DFT results

We ran r2SCAN on a substitutional titanium impurity at the zirconium site (Ti_Zr) (7-fold site) in Zr5Sn4 (space group P63/mcm, No. 193) (substitution level 1/20) and found that its D(E) averaged from about 0.4 eV below to about 0.4 eV above EF is 0.560 states/eV per atom.
We ran HSEsol on Sn substituting for Al (7-fold site) in SrCu2Al3 (space group Cmcm) (1 in 12) and found that its D(E) averaged from about 0.4 eV below to about 0.4 eV above EF is 0.172 states/eV per atom.
We ran HISS on Ta2Ge (space group I4/mcm, No. 140) and found that its D(E) averaged from about 0.4 eV below to about 0.4 eV above EF is 0.430 states/eV per atom.
We ran LDA+SOC on AlB2-type niobium diboride (space group P6/mmm, No. 191) and found that its D(E) averaged from about 0.4 eV below to about 0.4 eV above EF is 0.331 states/eV per atom.
We ran PBEsol on La3Ir8In (space group Cm, No. 8) and found that its D(E) averaged from about 0.4 eV below to about 0.4 eV above EF is 0.925 states/eV per atom.
When Sc2WRh9 (space group P4/mmm) is calculated with LDA, the D(E) averaged from about 0.4 eV below to about 0.4 eV above EF is 0.900 states/eV per atom.
We ran r2SCAN on a substitutional cobalt impurity at the nickel site (Co_Ni) in Ba6NiCu (space group P-31c, No. 163) (substitution level 1/4) and found that its D(E) averaged from about 0.4 eV below to about 0.4 eV above EF is 0.936 states/eV per atom.
When a neutral gallium vacancy defect (v_Ga) in SrGa2Al6 (space group P4/mmm, No. 123) (36-atom simulation cell) is calculated with r2SCAN (remark: doubtful), the D(E) averaged from about 0.4 eV below to about 0.4 eV above EF is 0.374 states/eV per atom.
When La2Rh4AlGe3 (space group P-4m2, No. 115) is calculated with OFR2, the D(E) averaged from about 0.4 eV below to about 0.4 eV above EF is 0.638 states/eV per atom.
We ran PBEsol on a substitutional gallium impurity at the gold site (Ga_Au) in AuGeAs2 (space group I-42d, No. 122) (substitution level 1/8) and found that its D(E) averaged from about 0.4 eV below to about 0.4 eV above EF is 0.361 states/eV per atom.
We ran r²SCAN+rVV10 on HgBa2CuO4 (space group P4/mmm, No. 123) and found that its D(E) averaged from about 0.4 eV below to about 0.4 eV above EF is 0.103 states/eV per atom.
When a neutral silicon vacancy defect (v_Si) in SrZn2AlSi (space group I4mm, No. 107) (25-atom simulation cell) is calculated with LDA, the D(E) averaged from about 0.4 eV below to about 0.4 eV above EF is 0.328 states/eV per atom.
When S substituting for N (site 2 of 6) in Hf4Ti3CN6 (space group R3m) (5.56% S) is calculated with HSE06, the D(E) averaged from about 0.4 eV below to about 0.4 eV above EF is 0.276 states/eV per atom.
We ran LDA on Cl substituting for S (site 2 of 7) in Ta3WS7Se (space group Cm) (1 in 21) and found that its D(E) averaged from about 0.4 eV below to about 0.4 eV above EF is 0.482 states/eV per atom.
We ran OFR2 on a substitutional vanadium impurity at the titanium site (site 1 of 3) in Ti5Mo2C7 (space group R-3m, No. 166) (20% V doping) and found that its D(E) averaged from about 0.4 eV below to about 0.4 eV above EF is 0.334 states/eV per atom.
We ran SOGGA on neutral antisite barium on the indium sublattice (Ba_In) (site 1 of 3) in BaAg6In6 (space group C2/m, No. 12) (26-atom simulation cell) and found that its D(E) averaged from about 0.4 eV below to about 0.4 eV above EF is 0.369 states/eV per atom.